Calculated properties

With PBEsol, we obtain for InGaAl3N5 [R3m] a direction-averaged hole mass m_h (harmonic mean) of 0.680 m_0, a Hill shear modulus of 94.51 GPa, an isotropic Young's modulus in the Voigt–Reuss–Hill (VRH) scheme of 241.6 GPa, an elastic stiffness coefficient c11 of 334.4 GPa and an elastic stiffness coefficient c12 of 111.1 GPa.
Calculations on Pb5STe4 [R-3m] with LDA yield a direction-averaged hole mass m_h (harmonic mean) of 0.114 m_0.
With r2SCAN, we obtain for MgZn4Te5 [I-4] a direction-averaged hole mass m_h (harmonic mean) of 0.268 m_0 and an ω_max(Γ) of the simulation cell of 254.2 cm^-1.
Calculations on CsRbK2ZnP2 [R3m] with PBEsol+U yield a direction-averaged hole mass m_h (harmonic mean) of 1.481 m_0.